We ran r2SCAN+rVV10 on EtNH2 adsorbed on α-quartz SiO2(0001) with 9.7 geminal silanols per nm² (coverage 0.70 × 10¹⁴ cm⁻², molecular state) (remark: this method missed its lab check) and found that its adsorption energy (negative if bound) is -0.80 eV.